RbO8 (rubidium oxide) [#12] by PBEsol → minimum atomic pair distance r_min 1.224 angstrom
ScCu2Si (scandium copper silicide) [#63], substitutional As on the Si site (As_Si), 1 in 8 by r2SCAN → ΔE_sub -0.46 eV
SrCaSi (strontium calcium silicide) [#157], neutral interstitial N (N_i), 27-atom cell by B1WC → total spin moment ms of the cell 1 Bohr magnetons, largest local spin magnetic moment μ_spin 0.020 Bohr magnetons
intermetallic ScTi2Zn6 [#191] by PBEsol → E_form -0.25 eV per atom
Ba4Sr3MgSi4 (barium strontium magnesium silicide) [#6] by LAK → harmonic average of the effective mass of holes over crystal directions 1.214 m_0
In3AlAs2Sb2 [#1], neutral Sb vacancy (V_Sb) (next to 1 Al and 3 In), 32-atom cell by r2SCAN0 (remark: doubtful) → theoretical largest gap near EF 1.233 eV, theoretical energy separation between the highest filled and lowest empty states 1.233 eV
In8Te3Se4S [Pm], neutral O interstitial, 32-atom cell by HSE06+D3(BJ) → theoretical largest gap near EF 1.220 eV, theoretical energy separation between the highest filled and lowest empty states 1.220 eV
InAlGa3P3As2 [#8] by PBEsol → V/N 22.2 A^3/atom
CdI2-type SiS2, substitutional Nb on the Si site (Nb_Si), 4.17% Nb by PBEsol+DMFT → largest screened d-shell local moment in the paramagnetic phase 0.654 Bohr magnetons, instantaneous d-shell moment (maximum over sites) 1.683 Bohr magnetons
MnB (manganese boride) [#63], substitutional Zr on the Mn site (Zr_Mn), 1 in 12 by r2SCAN+rVV10 → ΔE_sub 1.26 eV
TiWNi2Si2 [P21/m], (010) surface, 9.0 Å film by HSE06 → D(E) averaged from about 0.2 eV below to about 0.2 eV above EF 0.390 states/eV per atom
Cs2InCrI2Cl4 [#139] by HSE06 → magnetic moment 0.30 μB per atom